Simulation summary

Calculations on tetrakis(dimethylamido)hafnium adsorbed on a full inhibitor layer of hexafluoroacetylacetone (enol) (bound by Hhfac → C5HO2F6* + ½ H2; 2.7 per nm²) on bare (111) face of copper (supercell area of 1.48 nm²) with r²SCAN+rVV10 yield a shortest distance from the molecule's Hf to an inhibitor's F of 3.45 Å, a height of the precursor's Hf above the undisturbed layer's top heavy atom of 2.6 Å and a net Bader charge of the adsorbed molecule of 0.13 e.